First-principles data

Crystal, Space group, Functional, Formation enthalpy [eV/atom]
Y6IrBr10, P-1, r2SCAN+rVV10, -1.87
Sr3Ce2PuN6, No. 12, r²SCAN, -1.37
TaNbCr4, No. 216, r²SCAN, 0.10
Rh2CdIn, No. 225, r²SCAN, -0.39
La4Al2S, No. 12, r²SCAN, -0.88
Ce6BiS12, No. 148, r2SCAN+rVV10, -1.95
MgAu3Zn4, No. 71, r²SCAN, -0.27
Na2AgSnBr5, No. 36, r2SCAN+rVV10, -1.11
Hf2Fe2Co5, No. 69, r²SCAN, -0.20
D019 Zr3Al, -, r²SCAN, -0.30
V6NS2, No. 12, r²SCAN, -0.81
BaAu2Ga3, P6/mmm, r²SCAN, -0.46